Computed values

- SnS, doped with 10^20.1 cm⁻³ Na and 10^19.8 cm⁻³ Sb, grown at 375 °C with anion share 1: VASP (PBEsol with hybrid band edges) log10 of the holes per cm³ 19.80, acceptor level 0.00140 eV, log10 of the solubility per cm³ 20.12, supersaturation -0.00792 eV
- CuPO4 (No. 15): r2SCAN meta-GGA electronic permittivity by r2SCAN 5.54
- TmH2 (Fm-3m): r2SCAN meta-GGA formation energy -0.81 eV/atom [experiment: formation enthalpy = -224 kJ/mol]
- CsAlS2 (No. 122): HSE06 hybrid DFT theoretical least direct gap 4.65 eV
- TiN metal gate on 2.75 nm of HfO2 over 0.4 nm of SiO2 with 1 scandium atom(s) in the capping plane and with 3 oxygen-plane and 4 contact-plane sites vacant: Tsu-Esaki tunnelling with the PBEsol/HSE06 barrier and PBEsol band mass log10 of the gate leakage -5.20 A/cm²
- Be2(PO4)I (No. 148): r2SCAN meta-GGA magnetic moment 0.00 μB/atom
- PbAl2S4 (No. 97): DFT (PBEsol) magnetic moment 0.00 μB/atom
- ThIr2H2 (No. 191), (21-31) facet: r2SCAN+rVV10 surface energy 1.84 J/m2
- calcium-doped Cu2O with a dopant concentration of 10^15 cm⁻³, annealed at 700 °C after growth at 840 °C, an anion share of 1 and a hydrogen partial pressure of 10^0 bar: HSE06 defect energies in mass-action equilibrium (remark: hydrogen from H2 or its compound with the anion, whichever gives it the lower chemical potential) log10 of the compensating charge per cm³ 13.89
- SnO:Na ([Na] = 10^18.8 cm⁻³, growth temperature 550 °C, anion share 1): our DFT code (r2SCAN) log10 of the holes per cm³ 19.38, acceptor level 0.0606 eV, log10 of the solubility per cm³ 19.84, supersaturation -0.255 eV
- GaAs:Mg,O ([Mg] = 10^19 cm⁻³, [O] = 10^17.5 cm⁻³) grown at 875 °C with anion share 0.5: VASP (PBEsol) log10 of the holes per cm³ 18.99, log10 of the compensating charge per cm³ 14.93, supersaturation 0.973 eV
- GaN: the GaN(10−10) surface with 1 B and 2 O added, and 1 N removed, structure 9244f8: our DFT code (PBEsol) energy from the start -0.24 eV